Computed values

dielectric-dependent range-separated hybrid r²SCAN predicts that W_S in free-standing monolayer 2H-MoS₂ has a highest stable charge state of 1 e and a lowest stable charge state of -1 e.
DD-RSH-CAM gives iron replacing scandium in ScAl₇N₈ (Cm, #8) (an ordered alloy) (remark: a charge may not be stable; this method missed its lab check) a maximum stable charge state of 2 e.
DFT-HSE06 predicts that Cl on O's site in YAG (Y3Al5O12) (Ia-3d) (remark: a lower state may be missing; a further charge may be stable; this method missed its lab check) has a maximum stable charge state of 1 e.
r²SCAN+rVV10 with HSE06 band edges gives H on Se's site in As2Se3 (C2/m) (on the 4i site with 3 As neighbours at a mean 2.64 Å) (remark: this method missed its lab check) a maximum stable charge state of 1 e and a minimum stable charge state of -1 e.
r²SCAN with HSE06 band edges predicts that arsenic replacing oxygen in zirconium orthosilicate (ZrSiO₄) (I4₁/amd, #141) (remark: a further charge may be stable; this method missed its lab check) has a maximum stable charge state of 5 e and a minimum stable charge state of -1 e.
DFT-HSE06 predicts that an argon interstitial defect in α-germanium monotelluride (R3m, #160) (remark: the carriers may be the host's own; a charge may not be stable; a lower state may be missing; the guest may have taken a host atom's site; this method missed its lab check) has a maximum stable charge state of 0.00 e and a minimum stable charge state of -2 e.
r²SCAN with HSE06 band edges predicts that silicon replacing gallium in CuAu-I GaAlAs₂ (an ordered alloy) (remark: this method missed its lab check) has a maximum stable charge state of 1 e and a minimum stable charge state of 0.00 e.
DFT-HSE06 gives Mg on Mo's site in 2H-MoSe2 (P63/mmc) a maximum stable charge state of 0.00 e and a minimum stable charge state of -2 e.
DD-RSH-CAM predicts that C on Al's site in rhombohedral LaAlO3 (R-3c) (remark: a further charge may be stable; this method missed its lab check) has a maximum stable charge state of 1 e and a minimum stable charge state of -1 e.
DFT-HSE06 gives boron replacing sulfur in tungstenite (tungsten disulphide) (P6₃/mmc, #194) a maximum stable charge state of 0.00 e and a minimum stable charge state of -1 e.
r²SCAN with HSE06 band edges predicts that zinc replacing cerium in ceria (cerium(IV) oxide) has a maximum stable charge state of 4 e and a minimum stable charge state of -2 e.
DFT-HSE06 predicts that chromium replacing silicon in zinc-blende silicon carbide (remark: this method missed its lab check) has a maximum stable charge state of 1 e and a minimum stable charge state of 0.00 e.
r²SCAN with HSE06 band edges predicts that magnesium replacing gallium in GaAl₇N₈ (Cm, #8) (an ordered alloy) (remark: a further charge may be stable; this method missed its lab check) has a maximum stable charge state of 0.00 e and a minimum stable charge state of -1 e.
DFT-HSE06 predicts that La on Hf's site in HfSiO4 (I41/amd) (remark: a further charge may be stable; not checked against measurements) has a maximum stable charge state of 0.00 e and a minimum stable charge state of -1 e.
r²SCAN with HSE06 band edges predicts that a boron interstitial defect in HZO (HfZrO₄) (P2₁, #4) (an ordered alloy) (remark: a lower state may be missing) has a maximum stable charge state of 3 e and a minimum stable charge state of -1 e.
r²SCAN with HSE06 band edges gives a copper interstitial defect in baddeleyite-type hafnium dioxide (remark: a lower state may be missing; a further charge may be stable) a maximum stable charge state of 3 e and a minimum stable charge state of -1 e.
r²SCAN with HSE06 band edges gives Cd on Ga's site in wurtzite GaN (P63mc) (remark: this method missed its lab check) a maximum stable charge state of 0.00 e and a minimum stable charge state of -1 e.
DD-RSH-CAM predicts that W on Al's site in AlSb (F-43m) has a maximum stable charge state of 1 e and a minimum stable charge state of -1 e.
r²SCAN with HSE06 band edges gives a boron interstitial defect in cubic strontium titanium oxide (remark: a lower state may be missing) a maximum stable charge state of 3 e and a minimum stable charge state of 0.00 e.
r²SCAN with HSE06 band edges predicts that phosphorus replacing silicon in low quartz (silicon dioxide) (remark: this method missed its lab check) has a maximum stable charge state of 1 e and a minimum stable charge state of -1 e.
r²SCAN+rVV10 with HSE06 band edges predicts that a cobalt interstitial defect in h-boron nitride (P6₃/mmc, #194) (remark: a lower state may be missing; a further charge may be stable) has a maximum stable charge state of 1 e and a minimum stable charge state of -1 e.
DD-RSH-CAM gives Cl on O's site in MgO (Fm-3m) (remark: a further charge may be stable; this method missed its lab check) a maximum stable charge state of 1 e and a minimum stable charge state of 0.00 e.
DFT-HSE06 predicts that carbon replacing cadmium in greenockite (cadmium(II) sulfide) (remark: a further charge may be stable) has a maximum stable charge state of 2 e and a minimum stable charge state of 0.00 e.
DD-RSH-CAM predicts that an aluminum interstitial defect in boron carbide (B₄C) (Cm, #8) (remark: a lower state may be missing; a further charge may be stable; this method missed its lab check) has a maximum stable charge state of 3 e.
DD-RSH-CAM gives chromium replacing barium in rhombohedral barium titanium oxide (remark: a further charge may be stable; this method missed its lab check) a maximum stable charge state of 3 e and a minimum stable charge state of 0.00 e.
DD-RSH-CAM gives a boron interstitial defect in carbon (C) (Fd3̄m, #227) (remark: a lower state may be missing; this method missed its lab check) a maximum stable charge state of 1 e.
r²SCAN+rVV10 with HSE06 band edges gives silicon replacing phosphorus in indium(III) phosphide (InP) (remark: a further charge may be stable; this method missed its lab check) a maximum stable charge state of 0.00 e and a minimum stable charge state of -1 e.
DFT-HSE06 predicts that sulfur replacing oxygen in alpha-aluminium oxide (R3̄c, #167) (remark: a further charge may be stable) has a maximum stable charge state of 4 e and a minimum stable charge state of 0.00 e.
r²SCAN with HSE06 band edges predicts that an aluminum interstitial defect in gallium(III) phosphide (GaP) (remark: a lower state may be missing; a further charge may be stable) has a maximum stable charge state of 3 e and a minimum stable charge state of -1 e.
DFT-HSE06 predicts that magnesium replacing aluminum in aluminum nitride (AlN) (remark: a further charge may be stable; not checked against measurements) has a maximum stable charge state of 0.00 e and a minimum stable charge state of -1 e.
DFT-HSE06 predicts that an arsenic interstitial defect in gallium antimonide (GaSb) (remark: a lower state may be missing; this method missed its lab check) has a maximum stable charge state of 1 e and a minimum stable charge state of -1 e.
r²SCAN with HSE06 band edges predicts that a tantalum interstitial defect in tungstic oxide (WO₃) (P2₁/c, #14) (remark: a lower state may be missing; a further charge may be stable) has a maximum stable charge state of 5 e and a minimum stable charge state of 4 e.